First-principles data

## CaPtAgAl5 (Imm2)
DFT (r2SCAN) results
electric field gradient V$_{zz}$ at Pt: 1.61 ×10²¹ V/m²
asymmetry parameter of the electric field gradient at Pt: 0.87